First-principles data

r²SCAN+rVV10 gives tetragonal PbClF (001) grown on hexagonal MoSe2 (0001) a work of separation of 0.257 J/m², a minimum distance across the interface d_min of 3.53 angstrom and a dipole potential step across the interface of 0.0607 eV.

HSE06 with spin–orbit coupling predicts that the interface of GaN with In0.25Al0.1875Ga0.5625N on a (10−10) GaN substrate has a band offset CBM(In0.25Al0.1875Ga0.5625N) − CBM(GaN) of -0.408 eV and a calculated bandgap of GaN of 3.22 eV.

r²SCAN+rVV10 with HSE06 band edges predicts that 1L-BiITe/1L-MoS2 has a band offset CBM(BiITe) − CBM(MoS2) of -0.500 eV.

r²SCAN with HSE06 band edges predicts that the Ag/a-Al2O3 interface (remark: a learned potential made the glass; doubtful) has a p-type SBH of 4.26 eV.

r²SCAN+rVV10 with HSE06 band edges predicts that the interface between W (110) and wurtzite-type ZnO (11−20) has an n-type SBH of -0.165 eV. Experiment gives W on ZnO a Schottky barrier for electrons of 0.49 eV ((0001) face, UV ozone cleaned, air exposed; ideality factor 3.2, I-V).

r²SCAN+rVV10 with HSE06 band edges predicts that 1L-InOBr/1L-MoSTe (remark: this method failed a lab check: barrier for holes) has a band offset VBM(MoSTe) − VBM(InOBr) of 3.10 eV.

r²SCAN+rVV10 with HSE06 band edges gives fluorite CaF2 (110) on a rock-salt LiI (100) substrate a band offset VBM(CaF2) − VBM(LiI) of -4.49 eV and a band offset CBM(CaF2) − CBM(LiI) of 0.0381 eV.

r²SCAN gives the Re/a-HfO2 interface (remark: a learned potential made the glass; this method failed a lab check: effective work function on HfO₂) a Φm,eff of 4.15 eV.

r²SCAN+rVV10 predicts that cubic TiN (100) grown on trigonal BaZnO2 (01-12) has a minimum distance across the interface d_min of 1.82 angstrom and a dipole potential step across the interface of 0.322 eV.

r²SCAN+rVV10 gives monoclinic HfTa2Se6 (space group C2/m, #12) a formation enthalpy of -1.10 eV atom⁻¹.

r²SCAN+rVV10 with HSE06 band edges gives 1L-HfS2/1L-MoSTe (remark: unreliable, as it has next to no gap) a band offset CBM(HfS2) − CBM(MoSTe) of -1.15 eV.

r²SCAN+rVV10 with HSE06 band edges gives R-3m BaNiF6(11-20) on I-42m Cu2CdSiTe4(001) a band offset VBM(BaNiF6) − VBM(Cu2CdSiTe4) of -3.42 eV and a band offset CBM(BaNiF6) − CBM(Cu2CdSiTe4) of -0.575 eV.

r²SCAN+rVV10 gives rhombohedral Bi (01-12) grown on hexagonal perovskite Ba5Nb4O15 (0001) a minimum distance across the interface d_min of 3.42 angstrom and a dipole potential step across the interface of 0.821 eV.

r²SCAN+rVV10 gives Pm-3m LuMg(100) on I-42d ZnGeAs2(100), fit 2 (remark: this method failed a lab check: work of separation) a work of separation of 3.13 J/m².

r²SCAN+rVV10 predicts that hexagonal WS2 (0001) grown on α-Mg3Sb2 (10-11) has a work of separation of 0.348 J/m², a minimum distance across the interface d_min of 2.70 angstrom and a dipole potential step across the interface of 0.341 eV.

r²SCAN+rVV10 with HSE06 band edges predicts that 1L-MoSe2/1L-Sb2Te3 (remark: this method failed a lab check: barrier for holes) has a band offset VBM(Sb2Te3) − VBM(MoSe2) of 0.443 eV.